Computed values

## Ag2ZnSnS4 (Pc), +0.75% biaxial strain in the (001) plane
DFT-PBEsol results
remark: without LO-TO splitting
highest zone-center phonon frequency: 340 cm⁻¹

## Ir2Mg4Sc3Y (Amm2), -2.25% equibiaxial strain in (010)
PET-OMAD-S (machine-learned potential) results
remark: without LO-TO splitting
highest zone-center phonon frequency: 265 cm⁻¹

## I4KNaTl2 (P2/m), +3% uniaxial deformation along [100]
DFT-PBEsol results
remark: without LO-TO splitting
highest zone-center phonon frequency: 125 cm⁻¹

## Pb2Zn3Se3Te2 (R3m)
DFT-r2SCAN results
remark: without LO-TO splitting
highest zone-center phonon frequency: 201 cm⁻¹